formula & space group & system & theory & remark & energy of formation [eV] \\
\hline
MoNi₇ & Fm3̄m & neutral Mo_Ni (next to 12 Ni), 32-atom cell, Ni-rich & hybrid DFT (HSE06) & doubtful: it includes the strain energy of another functional's geometry & 1.0 \\
TiMnAl2 & P4/mmm & neutral C interstitial, 32-atom cell, from the pure elements & MACE-MPA-0 (machine-learned potential) & - & -0.4 \\
Cu₃Pt₂Zn₃ & Pmmm & neutral V_Zn (site 2 of 3), 32-atom cell, from the pure elements & DFT (r2SCAN) & - & 1.1 \\
InPd₄Sr & F4̄3m & neutral Pd_In, 24-atom cell, from the pure elements & DFT (r2SCAN) & - & 1.3 \\
In2BiSbTe4 & P2/m & neutral Bi vacancy, 32-atom cell, from the pure elements & r²SCAN+D3(BJ) & doubtful & 0.1 \\
GeHfO₈Sn₂ & Cm & neutral Hf_Sn (site 1 of 2), 36-atom cell, from the pure elements & DFT (LDA) & doubtful: it includes the strain energy of another functional's geometry & -5.6 \\
Nb3W4 & R-3m & neutral W-on-Nb antisite (next to 4 Nb and 4 W), 28-atom cell, W-rich & DFT (r2SCAN) & - & -0.2 \\
La2AsSe & I41/amd & neutral Se vacancy, 32-atom cell, from the pure elements & DFT (PBEsol) & - & 4.8 \\